DFT results

[r²SCAN] trigonal Co7Ge2Si2 (P3m1, no. 156), neutral missing Co atom (site 2 of 7), supercell size: 33 atoms: density of states within about 0.4 eV of the Fermi level = 0.702 states/eV per atom, spin polarisation near the Fermi level = -45.61 %, net spin moment of the cell = 21.75 μB, largest spin moment on one atom = 1.708 μB
[GGA-PBEsol] Ca2Mg5As3N2 (I4/mmm), neutral Mg vacancy (site 2 of 2), 24-atom cell: density of states within about 0.4 eV of the Fermi level = 0.641 states/eV per atom
[r²SCAN] triclinic Y6GeP2Se3 (P-1, no. 2), neutral missing Se atom (site 1 of 2), supercell size: 36 atoms: density of states within about 0.4 eV of the Fermi level = 0.300 states/eV per atom
[GGA-PBEsol] cubic SrLaCoH6 (F-43m, no. 216): density of states within about 0.4 eV of the Fermi level = 0.344 states/eV per atom, spin polarisation near the Fermi level = 9.69 %, largest spin moment on one atom = 0.319 μB
[BLYP] tetragonal V7Sn (I4/mmm, no. 139): density of states within about 0.4 eV of the Fermi level = 1.258 states/eV per atom
[HSE] TaRuPd2 (P4/mmm): density of states within about 0.4 eV of the Fermi level = 0.491 states/eV per atom
[r²SCAN] rhombohedral SrNi4O8 (R-3m, no. 166), Co at the Ni position (site 1 of 2), x_Co = 6.25%: density of states within about 0.4 eV of the Fermi level = 0.443 states/eV per atom, spin polarisation near the Fermi level = 29.53 %, net spin moment of the cell = 6.882 μB, largest spin moment on one atom = 1.657 μB
[optB86b-vdW] trigonal In3AlN3As (P3m1, no. 156): density of states within about 0.4 eV of the Fermi level = 0.072 states/eV per atom
[r²SCAN+D3(BJ)] rhombohedral Zn2Ga3Al6 (R-3m, no. 166): density of states within about 0.4 eV of the Fermi level = 0.311 states/eV per atom
[N12] A15 Nb3Sn (Pm-3n): density of states within about 0.4 eV of the Fermi level = 1.176 states/eV per atom
[HSE] tetragonal Sr2Pt3AgSn4 (P-4m2, no. 115), neutral missing Sr atom, supercell size: 30 atoms: density of states within about 0.4 eV of the Fermi level = 0.401 states/eV per atom
[GGA-PBEsol] monoclinic NiCu2Al (Cm, no. 8), neutral missing Al atom, supercell size: 36 atoms: density of states within about 0.4 eV of the Fermi level = 0.553 states/eV per atom
[GGA-PBEsol] Mg4Pd3 (R-3), neutral Mg vacancy (next to 7 Mg and 7 Pd), 28-atom cell (remark: doubtful: a label or description may not fit the structure that was computed): density of states within about 0.4 eV of the Fermi level = 0.396 states/eV per atom
[HSE12] monoclinic Mg2YCu9 (C2/m, no. 12), neutral Cu-on-Mg antisite defect, supercell size: 36 atoms: density of states within about 0.4 eV of the Fermi level = 0.292 states/eV per atom
[r²SCAN] monoclinic YAuBi2 (C2/m, no. 12), neutral missing Au atom, supercell size: 32 atoms: density of states within about 0.4 eV of the Fermi level = 0.414 states/eV per atom
[LDA] trigonal Ti2Si (P31m, no. 157), neutral missing Si atom (site 2 of 2), supercell size: 27 atoms: density of states within about 0.4 eV of the Fermi level = 0.884 states/eV per atom
[HSE] Ta5Nb3C2N2 (P3m1), neutral Ta vacancy (site 3 of 5), 48-atom cell: density of states within about 0.4 eV of the Fermi level = 0.323 states/eV per atom
[r²SCAN] monoclinic Ta7Mo (P2/m, no. 10): density of states within about 0.4 eV of the Fermi level = 1.141 states/eV per atom
[GGA-PBEsol] tetragonal LaY14Zr (P4/mmm, no. 123), neutral missing Y atom (site 5 of 5), supercell size: 32 atoms: density of states within about 0.4 eV of the Fermi level = 1.528 states/eV per atom
[r²SCAN+SOC] cubic CaLa3Se4 (Pm-3m, no. 221): density of states within about 0.4 eV of the Fermi level = 0.511 states/eV per atom
[HISS] LaRh2PtB (P2/m), Hf substituting for La, 1 in 6: density of states within about 0.4 eV of the Fermi level = 0.215 states/eV per atom
[rev-vdW-DF2] orthorhombic Ti3AgCu4 (Pmm2, no. 25), neutral missing Ti atom (next to 2 Ag, 7 Cu and 3 Ti), supercell size: 32 atoms: density of states within about 0.4 eV of the Fermi level = 0.860 states/eV per atom
[HSE] orthorhombic Ta2Zn3Al3 (Pmmm, no. 47), neutral missing Zn atom (next to 4 Al, 4 Ta and 4 Zn), supercell size: 32 atoms: density of states within about 0.4 eV of the Fermi level = 0.226 states/eV per atom
[rMS-RPBEl] orthorhombic Bi4SO3Te2 (C222, no. 21): density of states within about 0.4 eV of the Fermi level = 0.118 states/eV per atom
[GGA-PBEsol] monoclinic Mg5Zn3 (C2/m, no. 12), Au at the Zn position (next to 8 Mg and 4 Zn), 1/12 substitution (remark: doubtful): density of states within about 0.4 eV of the Fermi level = 0.319 states/eV per atom
[GAM] tetragonal Sc12InAl3 (P4/mmm, no. 123), Ge at the Al position (site 2 of 2), 1/6 substitution: density of states within about 0.4 eV of the Fermi level = 1.372 states/eV per atom
[r²SCAN+rVV10] cubic Ti4Ni7AgAl4 (P-43m, no. 215): density of states within about 0.4 eV of the Fermi level = 0.697 states/eV per atom
[LDA] Cu3Ru3NbIr (P3m1): density of states within about 0.4 eV of the Fermi level = 0.772 states/eV per atom
[TASK] Mg2Al3B10 (P6/mmm), Ag substituting for Mg, 12.5% Ag (remark: doubtful: differences from other cells or methods may come from unequal k-meshes, smearings or other settings): density of states within about 0.4 eV of the Fermi level = 0.097 states/eV per atom
[r²SCAN] rhombohedral SrLa3Rh8 (R3m, no. 160), neutral missing La atom (next to 1 La, 12 Rh and 3 Sr), supercell size: 36 atoms: density of states within about 0.4 eV of the Fermi level = 0.830 states/eV per atom
[GGA-PBEsol] Ru4Co7Ni (P3m1), Cu substituting for Ru (site 3 of 4), 6.25% Cu: density of states within about 0.4 eV of the Fermi level = 1.172 states/eV per atom, spin polarisation near the Fermi level = -17.14 %, net spin moment of the cell = 38.41 μB, largest spin moment on one atom = 1.724 μB
[SCAN+rVV10] VMoMnFeAl (R3m): density of states within about 0.4 eV of the Fermi level = 0.552 states/eV per atom